Simulation summary

Q: What does PBEsol give for Zr4N2AsSb (P-6m2)?
A: The density of states within about 0.2 eV of the Fermi level is 0.411 states/eV per atom, the shear modulus (Hill average) is 76.29 GPa, the Young's modulus (Hill average) is 199.2 GPa, the elastic constant C11 is 227.5 GPa, the elastic constant C12 is 133.2 GPa and the elastic constant C13 is 134.9 GPa.